Simulation summary

Formula  Space group  System  Theory  Remark  Result
trigonal Ta₅HfC₆  P3̄m1, #164  -  revTPSS  -  mean density of states in a window of roughly ±0.4 eV centred on EF 0.289 states/eV per atom
SnCd7S2Se6  P4mm  -  rev-vdW-DF2  -  mean density of states in a window of roughly ±0.4 eV centred on EF 0.153 states/eV per atom
NbW2TiSe8  Pmm2  -  r²SCAN+rVV10  -  mean density of states in a window of roughly ±0.4 eV centred on EF 0.460 states/eV per atom
hexagonal Laves phase Fe₂Hf  -  at 15 GPa  r2SCAN  -  mean density of states in a window of roughly ±0.4 eV centred on EF 0.515 states/eV per atom; spin polarization P close to the Fermi level -2.90 %; maximum atom-resolved spin moment 2.233 μB
cubic Ir₄CuFeSe₈  F4̄3m, #216  uniaxially strained by -0.5% along [001]  PBE  not the ground state  mean density of states in a window of roughly ±0.4 eV centred on EF 0.487 states/eV per atom; spin polarization P close to the Fermi level -15.31 %; maximum atom-resolved spin moment 2.988 μB; total energy per atom referenced to zero strain 0.159 meV/atom; uniaxial stress (tension positive) -0.491 GPa
monoclinic Sn₈Cu₅Au₃  Pm, #6  [001] axis strained by +3%, remaining dimensions unchanged  PBEsol  -  mean density of states in a window of roughly ±0.4 eV centred on EF 0.337 states/eV per atom; total energy per atom referenced to zero strain 9.024 meV/atom; uniaxial stress (tension positive) 4.515 GPa
rhombohedral ZrHfAl₄C₅  R3m, #160  -  PBE  -  mean density of states in a window of roughly ±0.4 eV centred on EF 0.155 states/eV per atom
monoclinic TiCrCN  Cm, #8  [001]–[010] shear strain: +3.6%  r2SCAN  -  mean density of states in a window of roughly ±0.4 eV centred on EF 0.157 states/eV per atom; maximum atom-resolved spin moment 2.294 μB
hexagonal Mo₃NbS₈  P6̄m2, #187  uniaxially strained by -1.5% along [0001]  GFN1-xTB (tight binding)  doubtful: it relaxed to a cell whose proportions differ from the given one's by over 8%  mean density of states in a window of roughly ±0.4 eV centred on EF 0.229 states/eV per atom; total energy per atom referenced to zero strain 1.163 meV/atom; uniaxial stress (tension positive) -1.473 GPa
Mo3ReS8  Imm2  +2% biaxial strain in the (001) plane, other dimensions held  GFN1-xTB (tight binding)  doubtful: it relaxed to a cell whose proportions differ from the given one's by over 8%  mean density of states in a window of roughly ±0.4 eV centred on EF 0.225 states/eV per atom; total energy per atom referenced to zero strain 4.880 meV/atom; mean biaxial stress (tension positive) 2.068 GPa
rhombohedral SnGe₂Sb₂S₆  R3m, #160  -  rev-vdW-DF2  -  mean density of states in a window of roughly ±0.4 eV centred on EF 0.195 states/eV per atom
rhombohedral Co₇Mo₃Nb₃  R3m, #160  uniaxially strained by -1% along [0001]  r2SCAN  -  mean density of states in a window of roughly ±0.4 eV centred on EF 1.121 states/eV per atom; total energy per atom referenced to zero strain 1.712 meV/atom; uniaxial stress (tension positive) -4.278 GPa